[r2SCAN+rVV10] β-ZrF4(100) bearing one additional ZrF4 unit, added Zr atom (originally bonded to 6 F) carrying 2 CF3COO (the surface has 2 F fewer), 1.54 nm² supercell: Bader charge on Zr = 2.87 e, Σq_Bader over the ligands = -1.35 e, outward displacement of the Zr atom = -0.06 Å, shortest zirconium–surface bond length = 2.07 Å, number of surface bonds retained by the Zr atom = 4
[r2SCAN+rVV10] F-terminated m-ZrO2(-111) (18.0 F nm⁻²), top Zr atom (originally bonded to 6 F; already out on the surface, 6.4 Å from its lattice site) carrying 1 HCOO (the surface has 1 F fewer), rebuilt surface, 1.33 nm² simulation cell (remark: includes a rearrangement of the surface; the surface has many rebuilt forms, and lower ones may exist; the surface is metastable, as it has a lower form): Bader charge on Zr = 2.82 e, Σq_Bader over the ligands = -0.65 e, outward displacement of the Zr atom = -1.49 Å, shortest zirconium–surface bond length = 2.07 Å, number of surface bonds retained by the Zr atom = 4
[r2SCAN+rVV10] β-ZrF4(100), top Zr atom (originally bonded to 6 F) carrying 3 tfac (the surface has 3 F fewer; tfac = trifluoroacetylacetonate), 1.54 nm² cell (remark: a state may be metastable; crowded by its periodic images): Bader charge on Zr = 2.92 e, Σq_Bader over the ligands = -1.90 e, outward displacement of the Zr atom = 0.12 Å, shortest zirconium–surface bond length = 2.10 Å, number of surface bonds retained by the Zr atom = 5